DFT results

| Crystal | System | Functional | Remark | Result |
|---|---|---|---|---|
| monoclinic HfO2 | complex formed by interstitial Li and Lu substituting for Hf, net charge 0 e | r²SCAN | - | O Bader charge averaged over 3 atoms located 3.3 Å from the center of the defect -1.37 e; atoms-in-molecules (AIM) charge of one hafnium atom 3.3 Å from the defect's center 2.64 e; atoms-in-molecules (AIM) charge of one hafnium atom 3.6 Å from the defect's center 2.61 e; atoms-in-molecules (AIM) charge of one oxygen atom 3.9 Å from the defect's center -1.36 e; atoms-in-molecules (AIM) charge of one oxygen atom 4.8 Å from the defect's center -1.30 e; atoms-in-molecules (AIM) charge of one oxygen atom 5.2 Å from the defect's center -1.36 e |
| amorphous SiO2 with 4.1 OH groups/nm² | surface O atom (bonded to Si, and to Zr of the adsorbate; 0.2 Å below the adsorbate-free surface's top heavy atom; one of 3 alike) beside the adsorbed product of the step O-H* + (O)2Zr(NMe2)2* → (O)3Zr(NMe2)* + HNMe2 (earlier: Zr(NMe2)4 binds at O-H and loses NMe2 as HNMe2, then the grafted group loses NMe2 as HNMe2 to another O-H), coverage = 0.69/nm2 | r2SCAN on r2SCAN+rVV10 geometries | one small patch, and a learned potential made the glass; the surface is metastable, as it has a lower form; the product may have lower forms | ground-state QTAIM charge of O -1.50 e; QTAIM charge of O in the presence of the core hole, including the hole's charge -0.85 e; CLS_max − CLS_min for O 1s over like atoms (initial state) 0.22 eV |